Calculated properties

zinc tin selenide (Zn₂SnSe₄) (space group P4̄2m, No. 111) was studied in PET-MAD-S 1.6 (machine-learned potential), where its volume per atom equals 25.6 Å³ per atom.
HfPtGe2 (space group P4/nmm) was studied in r²SCAN, where its density of electronic states g(E) within roughly 0.2 eV on either side of the Fermi level equals 0.493 states/eV per atom.
NaSr₂AcTe₂Se₂ (space group P2/m, No. 10) (ε_[010] = +1%, uniaxial) was studied in r²SCAN, where its low-frequency dielectric constant equals 13.9.
Within HISS, the Nb-Au-Li compound NbAuLi (space group Cmme, No. 67) (under 6 GPa) is found to have a calculated band gap E_g of 0.00 eV.
Ag₆As₂O₆SeS (space group R3, No. 146) was studied in GGA-PBEsol (remark: without LO-TO splitting), where its top zone-centre optical mode equals 1009 1/cm.
Cd2SnGeN4 (space group I-4) was studied in PET-MAD-S 1.6 (machine-learned potential), where its volume per atom equals 14.3 Å³ per atom.
Cd₃S₂Se (space group P31m, No. 157) was studied in PET-OMat-S (machine-learned potential), where its volume per atom equals 27.4 Å³ per atom.
Within BEEF-vdW, ordered CaCuP₀.₅As₀.₅ (space group P6̄m2, No. 187) (ε_[11̄00] = +1.6%, uniaxial) is found to have an energy difference ΔE with respect to the unstrained lattice of 2.024 meV/atom and a uniaxial normal stress (compression negative) of 2.143 GPa.
Within GGA-PBEsol, Pr₂Zr₂O₅S₂ (space group I4/mmm, No. 139) (remark: without LO-TO splitting) is found to have a top zone-centre optical mode of 805 1/cm.
Within GGA-PBEsol, yttrium scandium indium nitride (Y₃Sc₂InN₆) (space group C2/m, No. 12) (ε_[010] = +2.4%, uniaxial) (remark: without LO-TO splitting) is found to have a top zone-centre optical mode of 599 1/cm.
Within r2SCAN+rVV10, the Sr-Ag-In compound SrAgIn (space group Imm2, No. 44) is found to have a heat of formation of -0.45 eV atom⁻¹.
Within LDA, ordered In₀.₇₅Ga₀.₂₅As₀.₂₅P₀.₂₅Sb₀.₅ (space group Cm, No. 8) (under biaxial strain of -1.5% in the (001) plane) is found to have an energy difference ΔE with respect to the unstrained lattice of 3.872 meV/atom and an avg. in-plane stress (+ = tension) of -1.456 GPa.